First-principles data

hydroxylated anatase TiO2(001), with 4.7 terminal OH per nm², reaction O-H* + O-TiCl3* → (O)2TiCl2* + HCl (later ligand exchange; following O-H* + TiCl4 → O-TiCl3* + HCl; the grafted Ti is bonded to one O and one OH of the surface), 1.28 nm² cell | r2SCAN+rVV10 | ΔZPE‡: -0.15 eV | ZPE contribution to the reaction energy, taken to the separated products: -0.15 eV
H$_{3}$PO$_{4}$-mediated Si–N bond hydrolysis in Si(NH$_{2}$)$_{3}$–N(CH$_{3}$)$_{2}$ (SiCN cluster model) in water, 3 further explicit waters, etchant at 1 mol/L, associative path | ωB97M-V/C-PCM//B3LYP-D4 (remark: this method missed its lab check) | ΔG(INT3, adduct) vs. separated reactants at 25 °C: -76.3 kJ mol⁻¹ | TS4 Gibbs energy ΔG referenced to the separate reactants at 25 °C (Si–O bond rupture): -17.6 kJ mol⁻¹ | ΔG(separated reactants → adduct Int4) at 25 °C: -61.9 kJ mol⁻¹ | ΔG(TS5) vs. separated reactants (H transfer, 25 °C): -51.0 kJ mol⁻¹ | free-energy difference at 25 °C (fifth intermediate, an adduct, minus separated reactants): -70.3 kJ mol⁻¹ | ΔG(TS6, Si–N cleavage) vs. separated reactants at 25 °C: -48.1 kJ mol⁻¹
Ti2PbC [P63/mmc] | r2SCAN meta-GGA | unit cell dimension a: 3.2154 Å | c lattice constant: 13.9175 Å [observed: a = 3.2, c = 13.81 Å (MAX phase)]
reaction Ru(C6H6)* → Ru(cyclo[CCHCHCHCHCH])* + H* on Al-terminated RuAl(100) | rev-vdW-DF2 (remark: this method puts whole depositions too far uphill) | energy change of the surface reaction, each species adsorbed on its own: 1.01 eV
PO$_{2}$I⁻(g) → POI(g) + O⁻(g) | ωB97M-V//ωB97X-D3(BJ) (remark: not checked against measurements) | energy of dissociation at 0 K: 5.86 eV
N2 adsorbed on Si0.5Ge0.5(100), with OH on each dimer's Si and H on its Ge, on alternate sides of the row, coverage 0.82 per nm², intact | rev-vdW-DF2//r2SCAN+rVV10 (remark: not checked against measurements; one random arrangement of the alloy) | E$_{ad}$ (negative values indicate attraction to the surface): -0.15 eV
aqueous species MoO$_{2}$(C$_{2}$H$_{2}$O$_{3}$)(OH)(H$_{2}$O)⁻, distorted octahedral, singlet, ligand bound by 1 alcohol O and 1 carboxyl O; ligand, in any protonation state: glycolate | B3LYP-D4/C-PCM with no outer waters | O–H bond length for the most positively charged H: 0.970 Å | zero-point vibrational energy: 232.1 kJ mol⁻¹ | CN_Mo: 6
CH$_{3}$CH(CH$_{3}$)CH$_{3}$* dissociation to CH$_{3}$CH(CH$_{2}$)CH$_{3}$* + H* on the CoAl(110) surface exposing both Al and Co | harmonic transition-state theory on RPBE//rev-vdW-DF2 (remark: the reactant is unbound in this method, so this means little) | log10 k$_{f}$(200 °C) in s⁻¹: 4.5 | log10 k$_{f}$(300 °C) in s⁻¹: 5.9 | log10 k$_{f}$(400 °C) in s⁻¹: 6.8
α-cristobalite SiO$_{2}$(101) surface with 4.9 single silanol groups per nm², C atom (in a molecule with no bond to the surface; bonded to 3 H and C) of intact adsorbed EtOH, coverage 0.61 per nm² | r2SCAN+rVV10 | C–H bond length: 1.09 Å | bond length d(C-C): 1.51 Å | height h above the top non-H atom of the adsorbate-free slab: 2.9 Å
InGaZnO$_{4}$ in the amorphous state, O atom (bonded to 3 In and 1 Zn; 2.59 Å from the defect) at an O vacancy holding one H (charge -1; as H on metal; the missing O was bonded to 2 In and 2 Zn; nearest metals Zn at 1.6 Å, Zn at 2.2 Å, In at 2.3 Å, In at 2.6 Å and Zn at 3.1 Å) | LAK on r2SCAN geometries (remark: such values missed their lab check; a learned potential made the glass; it may ionize in a larger cell; metals trap two of the electrons, and in HSE06 such forms are almost never as stable as charge +1; includes a lasting rearrangement of the glass; the sign means little, as η is near 1) | C_Q (e²qQ/h) of ¹⁷O: -2.76 MHz
nitrogen incorporated in place of oxygen in an amorphous oxide of In, Ga and Zn in the atomic ratio 2:1:2, Fermi level at the conduction band minimum, against ½N2 and ½O2 | HISS (remark: a learned potential made the glass; not checked against measurements, and a related check on crystals missed) | standard deviation of the formation energy over sites, charge state +1: 0.54 eV | standard deviation of the formation energy over sites, charge state -1: 0.34 eV
NiAl [Pm$\bar{3}$m, cubic], free-standing [111] nanowire (d = 0.85 nm), 24 atoms per repeat, as Al12Ni12 | r2SCAN meta-GGA (remark: this method missed its lab check on elements' work functions) | WF: 4.63 eV
fluorinated α-Al$_{2}$O$_{3}$(0001) with 15.3 F/nm², ligand transfer F* + AlCl(CH3)2 → Cl* + AlF(CH3)2, which hands Cl to a top Al atom (originally bonded to 3 O and 3 F), 1.37 nm² cell | transition-state theory on HSE06-D3(BJ)//r2SCAN+rVV10 (remark: r2SCAN+rVV10 missed its lab check on barriers; a surface atom is also pulled from its site; the products lie above the transition state) | log10 of the rate per empty site in s⁻¹ for gas-phase reactant at 1 Torr crossing the barrier at 150 °C: -12.4 | log10 of the rate per empty site in s⁻¹ for gas-phase reactant at 1 Torr crossing the barrier at 250 °C: -9.9 | log10 of the rate per empty site in s⁻¹ for gas-phase reactant at 1 Torr crossing the barrier at 350 °C: -8.2 | log10 of the surface reaction rate constant in s⁻¹ at 150 °C, from the adsorbed state: -5.8 | log10 of the surface reaction rate constant in s⁻¹ at 250 °C, from the adsorbed state: -2.4 | log10 of the surface reaction rate constant in s⁻¹ at 350 °C, from the adsorbed state: 0.0
Y$_{4}$Rh$_{9}$Si$_{5}$ [R$\bar{3}$m, rhombohedral], r2SCAN structure | HSE06 + Boltzmann transport with a constant mean free path (remark: the same calculation in r2SCAN missed its lab check; so anisotropic that a polycrystal's value can lie far from the mean) | Hall carrier density at 295 K from the absolute value of the average Hall coefficient: 1.02 ×10²² cm⁻³ | μ$_{H}$(295 K) per nm of mean free path: 2.76 cm²/(V s)
amorphous In-Ga-Zn oxide (In:Ga:Zn = 2:1:1), O atom (bonded to 1 Ga and 3 Zn; 3.65 Å from the defect) at interstitial H (charge +1; as a hydroxyl; nearest metals Zn at 2.5 Å, Ga at 2.5 Å, In at 2.6 Å, Ga at 2.7 Å and In at 2.8 Å) | HSE06 on r2SCAN geometries (remark: such values missed their lab check; a learned potential made the glass) | C_Q (e²qQ/h) of ¹⁷O: 3.73 MHz
disordered RuO$_{2}$ on Ru(0001) with an OH density of 3.8 nm⁻² (ruthenium native-oxide model), HfCl4 adsorbed on a full inhibitor layer of (dimethylamino)trimethylsilane (bound by SiMe3(NMe2) + H* → SiC3H9* + C2H7N; 2.5 per nm²), less one molecule per cell,, 1.57 nm² cell, gas at 10 Pa | transition-state theory on rev-vdW-DF2//r2SCAN+rVV10 (remark: not checked against measurements; its electronic state is in doubt; one patch of a glass that a learned potential made; with estimated vibrations) | common logarithm of the fraction of sites occupied by the intact molecule at equilibrium at 250 °C, disregarding reactions: 0.0
interstitial O in amorphous In-Ga-Zn oxide (In:Ga:Zn = 1:1:4), mean over sites | DD-PBE0 (remark: a learned potential made the glass; not checked against measurements, and a related check on crystals missed) | (0/2-) charge transition level below the CBM: 1.42 eV | (0/2-) charge transition level above the VBM: 1.86 eV
fluorine incorporated in place of oxygen in an amorphous oxide of In, Ga and Zn in the atomic ratio 5:1:3, at an O site originally bonded to Zn at 2.10 Å, In at 2.10 Å, In at 2.12 Å, In at 2.33 Å, Fermi level at the conduction band minimum, against ½F2 and ½O2 | r2SCAN meta-GGA (remark: a learned potential made the glass; not checked against measurements; one site in one model; in a larger cell the conduction band may take its electrons; the ion has left its site, so it's more like an interstitial near a neutral vacancy) | charged-state formation energy (q = -1): 0.72 eV
SiBr4 adsorbed on Si(100)-(2×1), with one Cl on each dimer atom, coverage 0.85 per nm², intact | r2SCAN+rVV10 | E$_{def}$(surface): 0.00 eV | E$_{def}$(adsorbate): 0.00 eV | E$_{int}$ between the deformed adsorbate and surface: -0.34 eV | change in nonlocal dispersion energy on adsorption: -0.26 eV | ΔZPVE upon adsorption: 0.01 eV | top harmonic vibrational wavenumber of the adsorbate: 490 1/cm
gas-phase ion-pair formation e⁻ + RhCp(C2Me2)(CO) → Rh(C2Me2)(CO)⁺ + Cp⁻ + e⁻, C2Me2: 2-butyne | B2GP-PLYP-D3(BJ)//ωB97X-D3(BJ) (remark: not checked against measurements) | E$_{th}$ (thermochemical, 0 K): 8.73 eV
gas-phase reaction [La(iBu)3]2 → 2 La(iBu)3 | ωB97M-V//PBE0-D3(BJ) (remark: not checked against measurements) | enthalpy of dissociation at 298 K: 180.3 kJ mol⁻¹ | reaction Gibbs free energy at 298 K and 1 bar: 120 kJ mol⁻¹ | reaction Gibbs free energy at 500 K and 1 bar: 78 kJ mol⁻¹ | reaction Gibbs free energy at 700 K and 1 bar: 37 kJ mol⁻¹
PtGe$_{2}$ [Pnnm, orthorhombic], r2SCAN structure, axes c < a < b | HSE06 + Boltzmann transport with a constant mean free path (remark: the same calculation in r2SCAN missed its lab check) | ordinary low-field Hall coefficient R$_{H}$ for B ∥ a at 295 K (negative for electrons): 8.48 ×10⁻¹⁰ m³/C | ordinary Hall coefficient R$_{0}$ at 295 K in a weak field parallel to b (negative for electron-like carriers): 2.71 ×10⁻¹⁰ m³/C | ordinary weak-field Hall coefficient at 295 K with the field along the c axis (negative for electron-like carriers): 4.50 ×10⁻¹⁰ m³/C | direction-averaged ordinary low-field Hall coefficient R$_{H}$ at 295 K (negative for electrons): 5.23 ×10⁻¹⁰ m³/C
non-defective In–O bond near the a-Al$_{2}$O$_{3}$/In$_{2}$O$_{3}$(001) (bixbyite) interface, 0.6 Å into the bixbyite In2O3 from interface 2, total charge 0, reaction: In-O + H2 → In-H + H-O | r2SCAN+rVV10 (remark: one path at one site in one model; not checked against measurements) | E$_{a}$ (forward): 1.37 eV
gas-phase dissociative ionization e⁻ + CuCp(C2H4) → CuCp + C2H4⁺ + 2 e⁻ | PBE0-D3(BJ)//ωB97X-D3(BJ) (remark: not checked against measurements) | E$_{th}$ (thermochemical, 0 K): 12.04 eV